First-principles data

| Formula | Case | Functional | Remark | Conduction band edge spin splitting (minority minus majority) [eV] |
|---|---|---|---|---|
| 4H-SiC (space group P6₃mc) with 1.56% of the C atoms replaced by B (7.6×10²⁰ cm⁻³) | neutral dopant in a periodic supercell, quasi-cubic site with 4 Si neighbors, undoped r2SCAN lattice parameters, 3m site symmetry, without SOC | HSE06 on r²SCAN geometries | not checked against measurements; another form is close in energy, and other methods may prefer it; unreliable, as the coarse k-mesh may polarize the carriers falsely; its carriers are neither clearly free nor bound | 0.006 |